formula	space group	system	method	remark	cell parameter a [Å]	lattice parameter b [Å]	length of lattice vector c [Å]	⟨d⟩ from the doped site to its 6 NNs [Å]	ΔV_atom/V_atom [%]
NiWO4	P2/c	Au substituting for Ni, 1 in 4	r²SCAN	not the ground state	4.655	5.779	4.950	2.219	4.666